Simulation summary

## α-quartz SiO2, (0001) face, 9.1 Å thick
GGA-PBEsol results
ionization potential: 8.36 eV
experimental value: SiO2 (amorphous): ionisation energy = 9.4 eV